{"compound": "PdCoY2C", "space_group": "P4/mmm, no. 123", "method": "r2SCAN", "electronic density of states near the Fermi level (within about 0.2 eV) [states/eV per atom]": 0.449}
{"compound": "Ni2PdCu3Fe6", "space_group": "P4/mmm, no. 123", "method": "SevenNet-0 (machine-learned potential)", "atomic volume [Å3/atom]": 12.0}
{"compound": "AlGaCu2Se4", "space_group": "C2, no. 5", "method": "HSE06", "calculated energy gap [eV]": 1.81, "experiment": "CuAl0.5Ga0.5Se2 (alloy): band gap = 2.21 eV (single crystal, 10 K, from A exciton series, wavelength-modulated reflectivity)"}
{"compound": "In2AsSb", "space_group": "P-4m2, no. 115", "method": "PET-OMat-S (machine-learned potential)", "ΔE relative to the R3m configuration [meV/atom]": -3.728}
{"compound": "WLaO4", "space_group": "Cmmm, no. 65", "method": "PBEsol", "calculated density [g/cc]": 7.500, "average nearest-neighbour interatomic distance [Å]": 2.025, "cell parameter a [Å]": 7.139, "lattice constant b [Å]": 7.151, "c-axis length [Å]": 3.355, "⟨d⟩ from the La site to its 6 NNs [Å]": 2.379}
{"compound": "NiCoRuSi6", "space_group": "Imm2, no. 44", "method": "LDA", "remark": "doubtful: it includes the strain energy of another functional's geometry", "ΔHf [eV/atom]": -0.48}
{"compound": "Ba4SbTe2I", "space_group": "F222, no. 22", "method": "HSE06", "atomic volume [Å3/atom]": 44.2}
{"compound": "C4H10N4O2", "space_group": "P21/c", "system": "+5.4% shear strain between [010] and [001]", "method": "HSE06+D3", "calculated smallest valence-to-conduction band gap at the same k-point [eV]": 5.894, "energy relative to the unstrained structure [meV/atom]": 0.637, "σ_shear [GPa]": 0.473}
{"compound": "C7H6N2O8", "space_group": "C2, no. 5", "method": "r2SCAN", "remark": "doubtful: it includes the strain energy of another functional's geometry", "ΔHf [eV/atom]": -0.49}
{"compound": "Cu3Au-type Ir3Ti", "method": "PBEsol", "electronic density of states near the Fermi level (within about 0.2 eV) [states/eV per atom]": 0.683, "Fermi velocity averaged over the Fermi surface [10⁵ m/s]": 4.879}
{"compound": "SnCdPb2Te4", "space_group": "F222, no. 22", "method": "HSE06", "calculated energy gap [eV]": 0.00}
{"compound": "InAuNi2", "space_group": "Fm-3m, no. 225", "method": "MGGAC", "electronic density of states near the Fermi level (within about 0.4 eV) [states/eV per atom]": 0.577}
{"compound": "CrLaN2", "space_group": "P3121, no. 152", "method": "PBEsol", "electronic density of states near the Fermi level (within about 0.4 eV) [states/eV per atom]": 0.625}
{"compound": "HfMg4SiO8", "space_group": "P3m1, no. 156", "method": "rMS-RPBEl", "orientationally averaged effective hole mass (harmonic average) [m_e]": 3.042}
{"compound": "AlIrNbLi", "space_group": "F-43m, no. 216", "method": "PBEsol", "remark": "doubtful: the gap is so narrow that the bands may be crossed or inverted", "calculated smallest valence-to-conduction band gap at the same k-point [eV]": 0.821}
{"compound": "Y5Se7", "space_group": "C2/m", "method": "r²SCAN+D3(BJ)", "remark": "doubtful: it includes the strain energy of another functional's geometry", "ΔHf [eV/atom]": -2.21}
{"compound": "Pd8Mn", "space_group": "I4/mmm, no. 139", "system": "spin-paired calculation", "method": "r2SCAN", "atomic volume [Å3/atom]": 14.5}
{"compound": "Ge2Si3C2", "space_group": "R3m, no. 160", "method": "GFN1-xTB (tight binding)", "electronic density of states near the Fermi level (within about 0.4 eV) [states/eV per atom]": 0.134}
{"compound": "Ni2ZrP2", "space_group": "I4/mmm, no. 139", "method": "r2SCAN", "reflectivity at 589 nm [%]": 52.22, "n(589 nm)": 3.062, "extinction coefficient at 589 nm": 3.022, "n(193 nm)": 2.147, "extinction coefficient at 193 nm": 2.318}
{"compound": "AlPtCoMn", "space_group": "F-43m, no. 216", "method": "vdW-DF2", "magnetic moment per atom [μ_B/atom]": 1.25}
{"compound": "HgCu2GeS2Se2", "space_group": "Fmm2, no. 42", "method": "PBEsol+D3(BJ)", "remark": "doubtful: it includes the strain energy of another functional's geometry", "ΔHf [eV/atom]": -0.27}
{"compound": "Pt2Mo", "space_group": "Immm, no. 71", "system": "biaxially strained by +2% in the (010) plane", "method": "optB88-vdW", "electronic density of states near the Fermi level (within about 0.2 eV) [states/eV per atom]": 0.629, "Fermi velocity averaged over the Fermi surface [10⁵ m/s]": 5.035}
{"compound": "Pt5Ni3Si4", "space_group": "I-42m, no. 121", "system": "I-42m chemical order, 42% hetero-pairs", "method": "PBEsol+DMFT", "largest persistent d-electron local moment in the paramagnet [Bohr magnetons]": 0.062, "largest instantaneous d-shell moment m_inst [Bohr magnetons]": 0.977, "quasiparticle mass enhancement": 1.119}
{"compound": "MnFe2B2", "space_group": "P4/mbm, no. 127", "method": "PBEsol", "bulk modulus B0 [GPa]": 249}